hexagonal Ba₃Ti₃O₆(BO₃)₂ (P6̄2m), carriers: electrons by HSE → smallest principal electron effective mass (HSE06) 0.55 m₀, largest principal electron effective mass (HSE06) 2.64 m₀, assured conduction-band density of states effective mass at the HSE06 level 1.38 m₀, electron complexity factor (HSE06) 1.3, assured HSE06 conduction-band complexity factor 1.3, minimum same-k energy spacing from the lowest conduction band to the next near the conduction band minimum in HSE06 0.45 eV
triclinic YWN₂ (P1̄), carriers: electrons by HSE → smallest principal electron effective mass (HSE06) 0.24 m₀, largest principal electron effective mass (HSE06) 0.79 m₀, assured conduction-band density of states effective mass at the HSE06 level 0.73 m₀, electron complexity factor (HSE06) 2.4, assured HSE06 conduction-band complexity factor 2.4, minimum same-k energy spacing from the lowest conduction band to the next near the conduction band minimum in HSE06 0.08 eV